Simulation summary

According to RPBE ΔSCF on r2SCAN+rVV10 geometries, a surface Ag atom (bonded to 9 Ag, and to O of the adsorbate; level with the adsorbate-free surface's top heavy atom; one of 3 alike) beside the adsorbed product of the step H2O → OH* + H* (H2O dissociates at a bond to H) on bare Ag(111) (coverage 0.87 per nm²) (remark: the product may have lower forms) has an Ag 3d5/2 binding energy (referenced to the Fermi level, calibrated to one measured line) of 367.94 eV and an Ag 3d5/2 relative binding energy (substrate line set to zero) of -0.38 eV.